Simulation summary

At the r²SCAN level, a manganese dopant on a germanium site in HfGeO4 in I41/a (1-in-4 replacement) shows a total spin magnetic moment of the cell of 3 μ_B and a maximum site-projected spin moment of 2.524 μ_B.

According to LDA, a neutral P vacancy in Rb2NaP in P63/mmc (32-atom cell) (remark: doubtful: the moment doesn't fit the electron count, so bands are partly filled on this k-mesh) has a total spin magnetic moment of the cell of 0.874 μ_B and a maximum site-projected spin moment of 0.053 μ_B.